Calculated properties

crystal & system & functional & remark & result \\
\hline
amorphous In$_{2}$O$_{3}$ (a-In$_{2}$O$_{3}$) & In atom (bonded to 6 O at 2.12 to 2.26 Å), pristine structure from quench run 5 & LAK on r2SCAN geometries & such values missed their lab check, which had only other elements; a learned potential made the glass & indium-115 quadrupolar coupling C_Q 189 MHz \\
amorphous ternary oxide containing indium and zinc in a mole ratio of 1 to 5 & In atom (bonded to 5 O at 2.09 to 2.21 Å), pristine structure from quench run 4 & LAK on r2SCAN geometries & such values missed their lab check, which had only other elements; a learned potential made the glass & indium-115 quadrupolar coupling C_Q -151 MHz \\
amorphous ternary oxide containing indium and gallium in a mole ratio of 3 to 1 & In atom (bonded to 4 O; 3.67 Å from the defect) at an O vacancy (charge 0; the missing O was bonded to 3 In and 1 Ga; nearest metals In at 1.7 Å, In at 2.0 Å, Ga at 2.4 Å, In at 2.7 Å and In at 3.6 Å) & HSE06 on r2SCAN geometries & such values missed their lab check, which had only other elements; a learned potential made the glass & indium-115 quadrupolar coupling C_Q 210 MHz \\
amorphous In-Ga oxide (In:Ga = 1:1) & In atom (bonded to 5 O at 2.08 to 2.22 Å), defect-free, quenched sample 6 & r2SCAN with semicore states & such values missed their lab check, which had only other elements; a learned potential made the glass & indium-115 quadrupolar coupling C_Q -131 MHz \\
amorphous ternary oxide containing indium and zinc in a mole ratio of 1 to 2 & In atom (bonded to 5 O; to 6 O without the defect; 2.48 Å from the defect) at an O vacancy holding one H (charge -1; as H on metal; the missing O was bonded to 2 In and 2 Zn; nearest metals Zn at 1.9 Å, In at 2.1 Å, Zn at 2.4 Å, In at 2.5 Å and Zn at 2.9 Å) & LAK on r2SCAN geometries & such values missed their lab check, which had only other elements; a learned potential made the glass; it may ionize in a larger cell; metals trap two of the electrons, and in HSE06 such forms are almost never as stable as charge +1; includes a lasting rearrangement of the glass & indium-115 quadrupolar coupling C_Q 263 MHz \\
amorphous InGaZnO$_{4}$ (a-InGaZnO$_{4}$) & In atom (bonded to 5 O; 2.80 Å from the defect) at an O vacancy with one H 2.7 Å away (charge -1; as H on metal; the missing O was bonded to 1 In and 2 Zn; the metals nearest to the vacant site are Zn at 1.2 Å, Zn at 1.8 Å, In at 2.3 Å, Ga at 2.9 Å and Ga at 2.9 Å) & DFT-r2SCAN & such values missed their lab check, which had only other elements; a learned potential made the glass; metals trap two of the electrons, and in HSE06 such forms are almost never as stable as charge +1 & indium-115 quadrupolar coupling C_Q 238 MHz; η$_{Q}$ 0.51 \\
amorphous InGaZnO_x (In/Ga/Zn molar ratio 3/1/1) & In atom (bonded to 6 O; 3.85 Å from the defect) at interstitial H (charge -1; as H on metal; nearest metals In at 1.8 Å, In at 2.2 Å, In at 2.8 Å, Ga at 3.6 Å and In at 3.6 Å) & HSE06 on r2SCAN geometries & such values missed their lab check, which had only other elements; a learned potential made the glass; the structure isn't a minimum in HSE06; usually not the lowest form at this charge; includes a lasting rearrangement of the glass & indium-115 quadrupolar coupling C_Q 145 MHz \\
amorphous ternary oxide containing indium and gallium in a mole ratio of 2 to 1 & In atom (bonded to 6 O at 2.11 to 2.39 Å), pristine structure from quench run 8 & r2SCAN with semicore states & such values missed their lab check, which had only other elements; a learned potential made the glass & indium-115 quadrupolar coupling C_Q -221 MHz \\
amorphous InGaZnO_x (In/Ga/Zn molar ratio 3/2/1) & In atom (bonded to 5 O; 3.47 Å from the defect) at interstitial H (charge -1; as H on metal; nearest metals In at 1.8 Å, Ga at 2.5 Å, Zn at 2.7 Å, In at 3.0 Å and Ga at 3.1 Å) & HSE06 on r2SCAN geometries & such values missed their lab check, which had only other elements; a learned potential made the glass; usually not the lowest form at this charge & indium-115 quadrupolar coupling C_Q 272 MHz \\
amorphous InGaZnO_x (In/Ga/Zn molar ratio 1/4/1) & In atom (bonded to 6 O at 2.03 to 2.41 Å), pristine structure from quench run 4 & r2SCAN with semicore states & such values missed their lab check, which had only other elements; a learned potential made the glass & indium-115 quadrupolar coupling C_Q -277 MHz \\
amorphous ternary oxide containing indium and zinc in a mole ratio of 5 to 1 & In atom (bonded to 5 O at 2.07 to 2.24 Å), pristine structure from quench run 4 & r2SCAN with semicore states & such values missed their lab check, which had only other elements; a learned potential made the glass & indium-115 quadrupolar coupling C_Q -240 MHz \\
amorphous InGaZnO_x (In/Ga/Zn molar ratio 1/1/2) & In atom (bonded to 5 O at 2.04 to 2.25 Å), pristine structure from quench run 8 & r2SCAN with semicore states & such values missed their lab check, which had only other elements; a learned potential made the glass & indium-115 quadrupolar coupling C_Q 158 MHz \\
amorphous ternary oxide containing indium and zinc in a mole ratio of 2 to 1 & In atom (bonded to 5 O; 3.01 Å from the defect) at interstitial H (charge -1; as a hydroxyl; nearest metals Zn at 2.5 Å, Zn at 2.7 Å, In at 2.7 Å, In at 3.0 Å and In at 3.0 Å) & LAK on r2SCAN geometries & such values missed their lab check, which had only other elements; a learned potential made the glass; the structure isn't a minimum in HSE06; it may ionize in a larger cell; metals trap two of the electrons, and in HSE06 such forms are almost never as stable as charge +1; includes a lasting rearrangement of the glass; the sign means little, as η is near 1 & indium-115 quadrupolar coupling C_Q 164 MHz \\
amorphous In-Ga-Zn oxide (In:Ga:Zn = 2:3:1) & In atom (bonded to 6 O at 2.13 to 2.37 Å), defect-free, quenched sample 8 & r2SCAN with semicore states & such values missed their lab check, which had only other elements; a learned potential made the glass & indium-115 quadrupolar coupling C_Q 177 MHz \\
amorphous InGaZnO_x (In/Ga/Zn molar ratio 1/1/4) & In atom (bonded to 5 O; to 4 O without the defect; 3.39 Å from the defect) at an O vacancy (charge +2; the missing O was bonded to 1 In and 2 Zn; nearest metals Zn at 1.9 Å, Zn at 2.2 Å, Zn at 2.6 Å, In at 3.0 Å and In at 3.4 Å) & HSE06 on r2SCAN geometries & such values missed their lab check, which had only other elements; a learned potential made the glass & indium-115 quadrupolar coupling C_Q 283 MHz \\
amorphous InGaZnO_x (In/Ga/Zn molar ratio 4/1/1) & In atom (bonded to 5 O and 1 H; to 6 O without the defect; 2.09 Å from the defect) at an O vacancy holding one H (charge +1; as H on metal; the missing O was bonded to 2 In, 1 Ga and 1 Zn; nearest metals Ga at 1.9 Å, In at 2.3 Å, Zn at 2.5 Å, In at 2.7 Å and In at 3.9 Å) & HSE06 on r2SCAN geometries & such values missed their lab check, which had only other elements; a learned potential made the glass; the sign means little, as η is near 1 & indium-115 quadrupolar coupling C_Q -177 MHz \\